Computed values

| crystal | symmetry | functional | electron density-of-states effective mass [m0] | electron effective density of states (Nc) at 300 K [per cm³] | E$_{CB2}$ − E$_{CB1}$ [eV] | valence-band hole effective mass [m0] | hole density-of-states effective mass [m0] | effective valence band density of states (300 K) [per cm³] |
|---|---|---|---|---|---|---|---|---|
| trigonal As$_4$GeTe$_7$ | P$\bar{3}$m1 | r2SCAN+rVV10 | 0.75 | 1.6e+19 | 0.06 | 0.22 | 0.77 | 1.7e+19 |
| orthorhombic Cr$_2$O$_8$RbSc | Pnma | DFT (r2SCAN) | 9.2 | 7e+20 | 0.00 | 8.9 | 11 | 8.7e+20 |